Within PBEsol, Si: the Si(001) surface with 1 Al and 2 O added, structure 96a708 is found to have an energy from the start of -2.00 eV.